Simulation summary

ZrSnO4 [I41/a] / r2SCAN meta-GGA / mass density: 6.615 g/cm³ / average distance from each atom to its closest neighbor: 2.006 Å / unit-cell edge length a: 5.088 Å / cell parameter along the c axis: 10.63 Å / average nearest-neighbor distance around Zr (CN = 4): 2.134 Å / average nearest-neighbor distance around Sn (CN = 4): 1.981 Å
SrLi2SiTe4 [I-42m], ε_biax = +2.4% in the (001) plane / r2SCAN meta-GGA / mean atomic volume: 31.0 Å3/atom